Computed values

Compound, Space group, System, Method, Result, expt.
δ-MoN, P63mc, "Ag substituting for Mo (site 1 of 2), 1 in 16", r2SCAN, "a-axis lattice constant 5.781 Å; length of lattice vector c 5.644 Å; ⟨dNN⟩ (dopant site, 6-fold coordination) 2.320 Å; lattice volume change on a per-atom basis 1.629 %", -
Cd2Zn2SeTe3, No. 5, -, r2SCAN, a-axis lattice constant 13.77 Å; length of lattice vector b 6.254 Å; length of lattice vector c 6.247 Å, -
AlSeCl, No. 156, -, HSE06+D3, a-axis lattice constant 3.782 Å; length of lattice vector c 6.457 Å; density ρ 2.935 g/cm³; ⟨dNN⟩ 2.197 Å; average distance from Se to its 3 nearest neighbors 2.430 Å, "AlSeCl (monoclinic, P21/m): density 2.43 g/cm³"
InGaTe2, No. 156, "Tl-on-In substitution (TlIn) (site 1 of 4), 8.33% Tl", HSE06+D3, "a-axis lattice constant 4.189 Å; length of lattice vector c 35.35 Å; ⟨dNN⟩ (dopant site, 4-fold coordination) 2.817 Å; lattice volume change on a per-atom basis -0.416 %", -
TaNb2MoC2, No. 156, "N-on-C substitution (NC) (next to 6 Nb), 1 in 8", r2SCAN, "a-axis lattice constant 3.110 Å; length of lattice vector c 9.711 Å; ⟨dNN⟩ (dopant site, 6-fold coordination) 2.181 Å; lattice volume change on a per-atom basis -0.414 %", -
CsSiTe3, No. 9, "Bi-on-Te substitution (BiTe) (site 2 of 6), 1 in 24", HSE06, a-axis lattice constant 8.754 Å; length of lattice vector b 14.16 Å; length of lattice vector c 13.65 Å; d_avg (doped site to nearest atom) 2.677 Å; lattice volume change on a per-atom basis 0.356 %, -
Ru6IrAg, No. 123, "Pd-on-Ag substitution (PdAg), 1 in 4", r2SCAN, "a-axis lattice constant 3.812 Å; length of lattice vector c 7.669 Å; ⟨dNN⟩ (dopant site, 12-fold coordination) 2.703 Å; lattice volume change on a per-atom basis -0.425 %", -
Rh5Co, No. 164, -, r2SCAN, a-axis lattice constant 2.672 Å; length of lattice vector c 12.97 Å; density ρ 11.87 g/cm³; ⟨dNN⟩ 2.624 Å; minimum interatomic distance 2.576 Å, -
SnCo3Ge2, No. 191, -, r2SCAN, a-axis lattice constant 5.120 Å; length of lattice vector c 3.780 Å, -
Pt2CuAl6, No. 71, -, r2SCAN, a-axis lattice constant 4.140 Å; length of lattice vector b 5.850 Å; length of lattice vector c 12.43 Å, -
Sb2AsSe2, C2/m, "Sn substituting for Sb (3-fold site), 1 in 12", r2SCAN+D3(BJ), "a-axis lattice constant 11.12 Å; length of lattice vector b 4.048 Å; length of lattice vector c 12.83 Å; ⟨dNN⟩ (dopant site, 3-fold coordination) 2.742 Å; lattice volume change on a per-atom basis -0.340 %", -
Pd4GeSi3, No. 6, "Zn-on-Si substitution (ZnSi) (site 3 of 3), 1 in 12", r2SCAN, "a-axis lattice constant 5.674 Å; length of lattice vector b 3.413 Å; length of lattice vector c 6.237 Å; ⟨dNN⟩ (dopant site, 8-fold coordination) 2.656 Å; lattice volume change on a per-atom basis -0.084 %", -